## Sn3MgO4, two-dimensional structure, -0.75% biaxial strain in its plane
PET-OMat-S+D3(BJ) (machine-learned potential) results
energy relative to the unstrained cell: 1.110 meV/atom
mean in-plane stress, positive in tension: -0.646 N/m